W6PtRh (P4/mmm, no. 123) (-1% uniaxial strain along [001]) was studied in DFT-r2SCAN, where its near-Fermi-level density of states (DOS, window half-width ≈ 0.2 eV) equals 0.845 states/eV per atom, its strain energy per atom equals 0.840 meV/atom and its uniaxial stress (+ tensile, − compressive) equals -1.384 GPa.